First-principles data

strontium calcium iridium oxide Sr3CaIrO6 in R-3c, rhombohedral, (02-21) surface plane, terminated by O over SrCaO (out of SrCaO2) and O, from the bulk band edges / hybrid DFT (HSE06) / ionization energy: 3.62 eV